compound; symmetry; case; functional; result; lab value
orthorhombic barium orthogermanate (Ba₂GeO₄); Pna2₁, No. 33; -; r2SCAN+rVV10; magnetic moment 0.00 μB/atom; -
rhombohedral CoNiSi₄ (cobalt nickel silicide); R3̄m, No. 166; Ir in dilute solid solution; r2SCAN meta-GGA; "ΔH_sol(Ir) -1.54 eV; solution energy of Ir referenced to its chemical potential at saturation 0.24 eV; volume change per Ir solute atom 7.6 Å3"; -
monoclinic Ca₂Sn₃O₈ (calcium tin oxide); C2/m, No. 12; neutral V_O, O-rich limit; r2SCAN meta-GGA; E_form 4.30 eV; -
orthorhombic molybdenum nickel boride (Mo₂NiB₂); Immm, No. 71; -; DFT (PBEsol); "theoretical density 8.96 g/cm3; energy relative to competing phases -23 meV atom⁻¹; DOS at the Fermi level 0.37 per eV per atom"; density = 8.4 g/cm³
rhombohedral magnesium hafnate (MgHfO₃); R3c, No. 161; -; r2SCAN meta-GGA; r2SCAN electronic dielectric constant 3.84; -
monoclinic InBi₇Sb₈O₃₂; C2, No. 5; -; r2SCAN meta-GGA; atomic volume 13.3 Å^3/atom; -
orthorhombic Ag-Au-In compound Ag₃AuIn; Pnma, No. 62; -; r2SCAN meta-GGA; bulk modulus B 97 GPa; -
orthorhombic Sn₁₆O₃₁Se; Fmm2, No. 42; -; r2SCANh; atomic volume 12.3 Å^3/atom; -
Ag3Al; Pmmn; (102) surface; r2SCAN meta-GGA; vacuum work function 4.54 eV; -
anti-CdI2-type dititanium oxide; -; (0001) surface plane; DFT (PBEsol); vacuum work function 4.43 eV; -
tetragonal CaMn₄Si₂ (calcium manganese silicide); P4₂/mnm, No. 136; -; r2SCAN meta-GGA; heat of formation -0.34 eV atom⁻¹; -
monoclinic SrN₃Cl; P2₁/m, No. 11; -; r2SCAN meta-GGA; atomic volume 17.0 Å^3/atom; -